Simulation summary

crystal & symmetry & system & theory & remark & result \\
\hline
RuTi & Pm-3m & Os on Ti's site & RPBE on r2SCAN geometries & not checked against measurements; may not be converged with the cell's size & Os impurity formation energy, referenced to bulk Os and bulk Ti 2.82 eV \\
Nb4N3 & I4/mmm & lanthanum on the niobium site, most stable of the symmetry-inequivalent sites & r²SCAN & not checked against measurements & La impurity formation energy, referenced to bulk La and bulk Nb 1.76 eV \\
Ta4N3 & I4/mmm & interstitial ruthenium atom, vacancy-ordered rock-salt structure & PBEsol on r2SCAN geometries & not checked against measurements & Ru defect formation energy (reference: elemental bulk Ru) 5.93 eV \\
platinum dialuminide & Fm-3m & osmium on the aluminum site & PBEsol on r2SCAN geometries & not checked against measurements & Os impurity formation energy, referenced to bulk Os and bulk Al 2.77 eV \\
extra Ni atom in organosilicate glass (SiCOH) with one methyl group to each Si & - & in charge state +2, EF = (E_VBM + E_CBM)/2, averaged over the most favourable site per cell & HSE06 on r2SCAN geometries & not checked against measurements; the glass is a bond-switching model & E_sol (ref. free Ni atom) 0.44 eV \\
ScAl & Pm-3m & Y on Sc's site, rich limits set by the pure elements or spontaneous vacancies, ignoring other compounds & PBEsol on r2SCAN geometries & not checked against measurements & Y impurity formation energy in the Sc-rich limit, referenced to bulk Y 0.23 eV; Y impurity formation energy in the Al-rich limit, referenced to bulk Y -0.70 eV \\
HfB2 & P6/mmm & F trapped at a vacancy of B, F next to 3 Hf and 4 B, including the vacancy's formation, F taken from HF with release of H2, removed B referred to the pure element & RPBE on rescaled r2SCAN geometries & not checked against measurements & heat of solution without zero-point correction 5.91 eV; dissolution energy with r2SCAN zero-point correction 5.89 eV \\
NbN & P-6m2 & Zn on N's site, rich limits set by the pure elements or spontaneous vacancies, ignoring other compounds & r²SCAN & not checked against measurements & Zn impurity formation energy in the Nb-rich limit, referenced to bulk Zn 6.15 eV; Zn impurity formation energy in the N-rich limit, referenced to bulk Zn 8.81 eV \\
zirconium boride & P6/mmm & beryllium on the zirconium site, rich limits from the elemental reference phases or the onset of spontaneous vacancy formation, neglecting secondary compound phases & RPBE on r2SCAN geometries & not checked against measurements; may not be converged with the cell's size & Be impurity formation energy in the Zr-rich limit, referenced to bulk Be 4.25 eV; Be impurity formation energy in the B-rich limit, referenced to bulk Be 1.26 eV \\
HfN & Fm-3m & interstitial He, most stable site, He next to 4 N and 4 Hf, He taken from He gas & r2SCAN+rVV10 on rescaled r2SCAN geometries & not checked against measurements & heat of solution without zero-point correction 4.34 eV; dissolution energy with r2SCAN zero-point correction 4.48 eV \\
zirconium disilicide & Cmcm & tantalum on the silicon site, most stable of the symmetry-inequivalent sites & RPBE on r2SCAN geometries & not checked against measurements & Ta impurity formation energy, referenced to bulk Ta and bulk Si 1.61 eV \\
extra cadmium atom in porous organosilicate glass (SiCOH) with a 2:3 methyl-to-Si ratio & - & charge state 0, ground-state site in each structural model, averaged over models & DD-PBE0 on r2SCAN geometries & not checked against measurements; the glass is a bond-switching model & E_sol (ref. free Cd atom) 0.04 eV \\
amorphous phase of La2Si2O7 & - & one Ne atom, deepest energy well in a single cell, centered 2.91 Å from the closest atom of the undisturbed matrix, with a closest contact of 2.92 Å between Ne and O & r2SCAN on r2SCAN+rVV10 geometries & not checked against measurements; a learned potential made the glass; a structure isn't fully relaxed & solution energy E_sol (gas-phase reference, negative = bound) -0.06 eV \\
W & Pm-3n & Y on W's site, the lowest of the inequivalent sites & RPBE on r2SCAN geometries & not checked against measurements & Y defect formation energy (reference: elemental bulk Y) 2.40 eV \\
Ti & P63/mmc & Na on Ti's site & optB86b-vdW on r2SCAN geometries & not checked against measurements & Na defect formation energy (reference: elemental bulk Na) 2.36 eV \\
an extra W atom in amorphous Zr2Al2O7 & - & charge +2, Fermi level at mid-gap, mean over cells' lowest sites & r²SCAN & not checked against measurements; a learned potential made the glass & solution energy with respect to elemental bulk W 2.52 eV; E_sol (ref. free W atom) -5.40 eV \\
NbSi2 & P6222 & interstitial Mo & r²SCAN & not checked against measurements & Mo defect formation energy (reference: elemental bulk Mo) 4.62 eV \\
moly disilicide & I4/mmm & one S atom captured by the Mo monovacancy, sulfur absorbed from gaseous S2 at a site bordered by 5 Si, counting the cost of creating the vacancy by moving one Mo to its elemental phase & RPBE on rescaled r2SCAN geometries & not checked against measurements; vacancy energies converge slowly with the cell's size in this crystal & heat of solution without zero-point correction 4.86 eV; dissolution energy with r2SCAN zero-point correction 4.89 eV \\
dinickel silicide & Pnma & interstitial osmium atom & PBEsol on r2SCAN geometries & not checked against measurements; it pushes an atom of Ni off its site & Os defect formation energy (reference: elemental bulk Os) 3.87 eV \\
nickel disilicide & Fm-3m & rhenium on the silicon site, rich limits from the elemental reference phases or the onset of spontaneous vacancy formation, neglecting secondary compound phases & PBEsol on r2SCAN geometries & not checked against measurements & Re impurity formation energy in the Ni-rich limit, referenced to bulk Re 0.81 eV; Re impurity formation energy in the Si-rich limit, referenced to bulk Re 1.49 eV \\
an extra Zr atom in amorphous Cu50Ta50 & - & relaxed from the largest voids, mean over sites & PBEsol on r2SCAN geometries & not checked against measurements; a learned potential made the glass & solution energy with respect to elemental bulk Zr 0.45 eV \\
Zr atom dissolved interstitially in amorphous NbN & - & relaxed from the largest voids, site-averaged & r²SCAN & not checked against measurements; a learned potential made the glass; an estimate, as the glass settled further at some sites & solution energy with respect to elemental bulk Zr -0.97 eV \\
cobalt monoaluminide & Pm-3m & one He atom captured by the Co monovacancy, He coordinated by 8 Al and 6 Co, vacancy formation energy included, He referenced to He gas and removed Co to elemental Co & r2SCAN+rVV10 on rescaled r2SCAN geometries & not checked against measurements; run without spin, though r2SCAN would give the crystal moments & heat of solution without zero-point correction 3.15 eV; dissolution energy with r2SCAN zero-point correction 3.25 eV \\
RuSi & Pm-3m & Ge on Si's site, rich limits set by the pure elements or spontaneous vacancies, ignoring other compounds & RPBE on r2SCAN geometries & not checked against measurements & Ge impurity formation energy in the Ru-rich limit, referenced to bulk Ge 0.43 eV; Ge impurity formation energy in the Si-rich limit, referenced to bulk Ge 0.90 eV \\